{"compound": "Ac2Ni2Br", "space_group": "R-3m, no. 166", "method": "r²SCAN+rVV10", "plasma frequency [eV]": 2.42, "rms Fermi velocity [×10⁵ m/s]": 2.80, "resistivity times mean free path [×10⁻¹⁶ Ω m²]": 25.8, "lowest plasma frequency [eV]": 1.36, "highest plasma frequency [eV]": 2.80, "resistivity times mean free path along best axis [×10⁻¹⁶ Ω m²]": 19.5}
{"compound": "Ca2MgAg5", "space_group": "I4/mmm, no. 139", "method": "r²SCAN", "field gradient Vzz (Ca) [×10²¹ V/m²]": -0.59, "field gradient's asymmetry (Ca)": 0.00, "quadrupole coupling size (Ca) [MHz]": 0.579, "highest NQR line (Ca) [MHz]": 0.124, "field gradient Vzz (Mg) [×10²¹ V/m²]": 0.19, "field gradient's asymmetry (Mg)": 0.00}
{"compound": "Ba2Ir2As2N", "space_group": "P-1, no. 2", "system": "193Ir Mössbauer effect", "method": "r²SCAN", "isomer shift against Ir metal (Ir) [mm/s]": 0.10}
{"compound": "Y2IrGe", "space_group": "P21/m, no. 11", "method": "r²SCAN", "elastic constant (C44) [GPa]": 45.7, "elastic constant (C55) [GPa]": 33.0, "elastic constant (C66) [GPa]": 46.6, "elastic constant (C15) [GPa]": -5.1, "elastic constant (C25) [GPa]": 1.4, "elastic constant (C35) [GPa]": 4.1}
{"compound": "AgAuSnSe4", "space_group": "Imma, no. 74", "method": "r²SCAN+rVV10", "mean Bader basin volume (Ag) [Å³]": 23.4, "mean Bader basin volume (Au) [Å³]": 19.9, "mean Bader basin volume (Sn) [Å³]": 17.5, "mean Bader basin volume (Se) [Å³]": 27.8}
{"compound": "RbHg3Br7", "space_group": "C2/m, no. 12", "method": "r²SCAN+rVV10", "energy above hull [meV/atom]": 24, "cohesive energy [eV/atom]": 2.02, "density [g/cm³]": 5.93, "formation energy with spin-orbit coupling [eV/atom]": -0.792}
{"compound": "Yb2V2O7", "space_group": "Fd-3m, no. 227", "method": "r²SCAN+U", "mean Bader basin volume (Yb) [Å³]": 11.9, "mean Bader basin volume (V) [Å³]": 6.9, "mean Bader basin volume (O) [Å³]": 12.1}
{"compound": "niobium digermanide (NbGe2)", "space_group": "Fddd, no. 70", "observed": "NbGe2 (P6222): formation enthalpy = -20.8 kcal/mol, or -0.301 eV/atom (298 K)", "method": "r²SCAN", "formation energy [eV per atom]": -0.29}
{"compound": "KLiNpTe3", "space_group": "P21/m, no. 11", "method": "r²SCAN+rVV10", "volume [Å³ per atom]": 34.1}
{"compound": "CuRuTaO6", "space_group": "P42nm, no. 102", "method": "r²SCAN", "formation energy [eV per atom]": -1.75}
{"compound": "MgSnI4", "space_group": "C2/m, no. 12", "method": "r²SCAN+rVV10", "nearest neighbours (Mg–I) [Å]": 2.93, "nearest neighbours (Sn–I) [Å]": 3.15}
{"compound": "ZrTaMn2", "space_group": "P4/mmm, no. 123", "method": "r²SCAN", "colour CIELAB (L*)": 79, "colour CIELAB (a*)": -2, "colour CIELAB (b*)": -1, "colour CIELAB (C*)": 2}